Crystal & Symmetry & Case & Theory & Remark & Formation enthalpy [eV per atom] \\
\hline
ordered FeCoSi$_{0.25}$Ge$_{0.75}$ & No. 2 & - & HSE06 & doubtful: it includes the strain energy of another functional's geometry & -0.04 \\
CSn & No. 44 & - & r2SCAN+rVV10 & doubtful: it relaxed to a cell whose proportions differ from the given one's by over 8% & 1.44 \\
Na3BrI2 & P1 & P1 order with 50% unlike pairs & r²SCAN & doubtful: it includes the strain energy of another functional's geometry & -1.61 \\
Co$_3$Ge$_2$SiTi$_3$ & No. 189 & - & PBEsol & - & -0.75 \\